freestanding (111)-oriented monoclinic HfO$_{2}$ (P21/c) thin film with a thickness of 5 cation layers, 6 H$_{2}$O adsorbed on each surface per 49 Å² cell by r²SCAN+rVV10 (remark: this method missed its lab check) → surface energy (mean of both faces, relative to the crystal and free H2O at 0 K) -0.67 J m-2, adsorption energy per H$_{2}$O relative to the bare film (negative if favorable) -1.213 eV